Simulation summary

crystal & case & theory & remark & result \\
\hline
a Si dangling bond (backed by three Si) near the interface of SiO2 on Si(001) under 1.5% biaxial compression & 0.9 Å into the Si from interface 2, Fermi level at the VBM of Si, against H2 molecules & HISS & one site in one model; not checked against measurements & E_f from the H-passivated site, q = +1 1.30 eV; E_f from the H-passivated site, q = 0 1.17 eV; E_f from the H-passivated site, q = -1 2.31 eV \\
near-interface Si dangling bond with three C back-bonds at SiO2/4H-SiC(1-100) & 0.4 Å into the 4H-SiC from interface 2, Fermi level at the VBM of 4H-SiC, against H2 molecules & HISS & one site in one model; a nearby site is lower; a lower state of another sort isn't counted; not checked against measurements & E_f from the H-passivated site, q = 0 1.60 eV \\